A Ga atom (bonded to 4 O; 3.64 Å from the defect) at interstitial H (charge -1; as H on metal; nearest metals Zn at 1.7 Å, In at 1.9 Å, Ga at 3.1 Å, Ga at 3.4 Å and Zn at 3.4 Å) in amorphous InGaZnO$_4$ with a low mass density of 5.53 g cm⁻³ was studied in HSE06 on r2SCAN geometries (remark: such values missed their lab check; a learned potential made the glass; usually not the lowest form at this charge), where its gallium-71 quadrupolar coupling C_Q equals 15.5 MHz.

Al(C2H5)2(EtCp) adsorbed on Al/Co-terminated CoAl(110) was studied in detailed balance with unit sticking on r2SCAN+rVV10//rev-vdW-DF2 (remark: the same calculation in rev-vdW-DF2 missed its lab check on binding energies; the slab's lower magnetic state isn't used), where its log10 of the thermal desorption rate constant k$_{des}$ in s⁻¹ at 200 °C equals -17.2, its log10 of the thermal desorption rate constant k$_{des}$ in s⁻¹ at 300 °C equals -10.5 and its log10 of the thermal desorption rate constant k$_{des}$ in s⁻¹ at 400 °C equals -5.8.

The band of the rock of CH3 bonded to C (mixed with the C-C stretch of CH3 bonded to C; the 3rd highest in wavenumber of 4 such; 5 modes per cell) at the reacting site after the step Hf(NEtMe)4 → Hf(NEtMe)3* + NEtMe* on bare β-Si3N4(0001) (1.5 nm² cell) was studied in r2SCAN+rVV10 (remark: the product may have lower forms), where its assigned motion's contribution to the vibrational band equals 32 %.

Within RPBE, the Σ9 (114)[1-10] symmetric tilt grain boundary in rock-salt HfN (remark: not checked against measurements) is found to have an interfacial energy of the grain boundary of 1.562 J/m2.

A Bi$_\text{As}$ center in gallium arsenide (neutral point defects, number density 1·10²⁰ cm⁻³) was studied in r2SCAN + T-matrix and Boltzmann transport (remark: this method missed its lab check), where its reduction in lattice thermal conductivity at 300 K equals 44 % and its added lattice thermal resistivity Δ(1/κ$_L$) at 300 K equals 18 m K/kW.

the gas-phase reaction Al(MeCp)I2 → AlHI2 + cyclo[C(CH2)CHCHCHCH] was studied in optB88-vdW//PBE0-D3(BJ) (remark: not checked against measurements), where its enthalpy change for the reaction at 298 K equals 174.4 kJ mol⁻¹.

Within PBEsol + non-self-consistent spin-orbit coupling on rescaled r2SCAN geometries, a suspended (111)-oriented film, 0.46 nm in thickness, of molybdenum (Im$\bar{3}$m, No. 229) (5-atomic-layer film with current flowing along [10$\bar{1}$] at 300 K) (remark: not checked against measurements; very sensitive to the Fermi level) is found to have a ballistic Landauer conductance per width of 1.72 G₀/nm, a ballistic electrical conductance divided by cross-section area of 0.296 ×10¹⁵ S/m², a ballistic conductance per unit area relative to bulk of 0.242 and a conductivity relative to bulk at the same constant relaxation time of 0.0848.

Within scalar-relativistic r2SCAN, an isolated Si⁰–Ba⁰ atom pair (lowest-lying state found, taken as positive with the positive pole at Ba) is found to have an electric dipole moment at an internuclear distance of 1.2 Å of 3.64 D, an electric dipole moment at an internuclear distance of 1.3 Å of 4.01 D, an electric dipole moment at an internuclear distance of 1.4 Å of 4.53 D, an electric dipole moment at an internuclear distance of 1.5 Å of 5.06 D, an electric dipole moment at an internuclear distance of 1.6 Å of 5.52 D and an electric dipole moment at an internuclear distance of 1.8 Å of 6.23 D.